Calculations on the (1 0 0) face of Nb-Pd compound Nb$_2$Pd (Fmmm) (5.4 Å thick film) with r2SCAN yield a mean nearest-neighbour distance of 2.722 angstrom, a z$_{max}$ − z$_{min}$ of the slab's atomic positions of 3.676 angstrom and a shortest nearest-neighbor distance of 2.703 angstrom. With PBEsol, we obtain for the (11-20) surface of AgAuPdSn (P3m1) (4.6 Å film) (remark: doubtful) a DOS within ~0.2 eV of E$_F$ of 0.427 states/eV per atom. With PBEsol, we obtain for a neutral Mo vacancy defect (Vac$_{\mathrm{Mo}}$) (8-fold site) in Ta-Mo compound Ta$_2$Mo$_3$ (I4/mmm) (25-atom simulation cell) a DOS within ~0.4 eV of E$_F$ of 0.593 states/eV per atom. Calculations on the (1 0 0) face of scandium cobalt nickel germanide (ScCoNiGe$_2$) (I-4m2) (7.6 Å thick film) with PBEsol yield a net magnetic moment μ of 0.0 μB per atom. With PBEsol, we obtain for the Sr-Ca-Zn compound Sr$_5$CaZn$_6$ (Cmmm) a ΔH$_f$ of -0.1 eV per atom. Calculations on In2B2PAs3 (Cm) with HSE06 yield a theoretical min. direct gap of 0.448 eV and a hole effective mass (harmonic mean over directions) of 0.202 m0. With SCAN+rVV10, we obtain for a Pb atom occupying a Li lattice site (Pb$_{\mathrm{Li}}$) (site 1 of 2) in lithium magnesium manganese fluoride (Li$_2$MgMnF$_6$) (R3) (substitution level 1/8) a total magnetization of the cell of 19 μB and a maximum atom-resolved spin moment of 4.604 μB. Calculations on a Li atom occupying a Cu lattice site (Li$_{\mathrm{Cu}}$) (site 1 of 4) in Pd-Au-Cu-Sn compound PdAu$_2$Cu$_4$Sn$_5$ (P3m1) (substitution level 1/12) with HSE12s yield a DOS within ~0.4 eV of E$_F$ of 0.327 states/eV per atom. Calculations on the (11-20) face of MgPb$_2$SSe$_2$ (P3m1) (10.2 Å thick film) with LDA yield a conduction band minimum below the vacuum level of 3.8 eV. Calculations on a neutral Au vacancy defect (Vac$_{\mathrm{Au}}$) (site 1 of 2) in Zr-Ti-Au compound Zr$_3$Ti$_3$Au$_2$ (Pmm2) (32-atom simulation cell) with r2SCAN+SOC yield a DOS within ~0.4 eV of E$_F$ of 1.058 states/eV per atom. With r2SCAN, we obtain for an As atom occupying a Si lattice site (As$_{\mathrm{Si}}$) in Zr$_3$SiC (Cmcm) (doped with 25% arsenic) a DOS within ~0.4 eV of E$_F$ of 0.518 states/eV per atom. Calculations on the (1 0 0) face of Zn-In-Al compound Zn$_2$InAl$_2$ (I4/mmm) (5.9 Å thick film) with LDA (remark: doubtful: it includes the strain energy of another functional's geometry) yield a surface energy of 1.0 J m⁻².